With r2SCAN, we obtain for Y2Pd3ZnGa4 (P-4m2) a n(Ga 4s) per atom summed over filled states of 1.2, a band center ε_4s − E_F of occupied Ga states of -6.75 eV, a n(Ga 4p) per atom summed over filled states of 2.4 and a band center ε_4p − E_F of occupied Ga states of -2.87 eV.

Calculations on Ba2GaSb2 (Ibam) with r²SCAN+rVV10 yield an intensity reflection coefficient at 450 nm of 38 %, an intensity reflection coefficient at 550 nm of 37 %, an intensity reflection coefficient at 633 nm of 36 % and an intensity reflection coefficient at 650 nm of 35 %.

Calculations on Dy2CuGe6 (Amm2) with r2SCAN yield a N(E_F) of 0.21 per eV per atom.

Calculations on NiRh5Ga6 (C2/m) with r2SCAN yield a mean imaginary dielectric constant ε₂ due to interband transitions at wavelengths of 800 to 2500 nm of 28.

Calculations on Hf6Zr2Fe (P-62m) with r2SCAN yield a magnitude of the spin contribution to the iron magnetic moment in the presence of SOC of 1.13 μB.

Calculations on C2H6SeSCl2 (P21) with HSE06 yield a calculated E_g^dir of 3.88 eV and a calculated band gap with SOC of 3.73 eV.

With r²SCAN+U shifted to the HSE06 gap, we obtain for KGdCoO3 (Cmcm) a calculated absorption onset energy minus bandgap of 0.00 eV, an absorption threshold for vertical transitions at α = 10 μm⁻¹ of 4.69 eV, a 589 nm absorption coefficient due to k-conserving transitions of 0.00 per μm and a theoretical maximum power conversion efficiency of a 0.5 μm thick solar cell from direct absorption of 11.5 %.

With r2SCAN, we obtain for ZrTi5C3 (C2/m) an absorptive part of the interband relative permittivity at 0.5 eV of 29, an absorptive part of the interband relative permittivity at 0.75 eV of 24, an absorptive part of the interband relative permittivity at 1 eV of 24, an absorptive part of the interband relative permittivity at 1.25 eV of 20, an absorptive part of the interband relative permittivity at 1.5 eV of 15 and an absorptive part of the interband relative permittivity at 2 eV of 14.

Calculations on Y2MgCu3Ge4 (P-4m2) with r2SCAN yield a free-carrier plasma frequency of 4.20 eV, a √⟨v_F²⟩ of 7.06 ×10⁵ m/s, a ρ_0λ product of 21.5 ×10⁻¹⁶ Ω m², an ω_p,min of 2.14 eV, a largest principal plasma frequency of 4.91 eV and a best-axis ρλ of 16.3 ×10⁻¹⁶ Ω m².

With r2SCAN, we obtain for MgAuZn2 (Pmmn) a wavelength of the dip in R(λ) of 690 nm and a reflectance at the dip minimum of 63 %.

With r2SCAN, we obtain for Na2Ag2ThS4 (C2/m) an average atomic basin volume of sodium from Bader analysis of 10.4 Å3, an average atomic basin volume of silver from Bader analysis of 20.6 Å3, an average atomic basin volume of thorium from Bader analysis of 20.4 Å3 and an average atomic basin volume of sulfur from Bader analysis of 31.5 Å3.

With r2SCAN, we obtain for Sb-121 Moessbauer spectrometry of YSc2ZrSb2 (I4mm) a site-averaged isomer shift δ_IS (rel. to InSb) of 2.14 mm/s.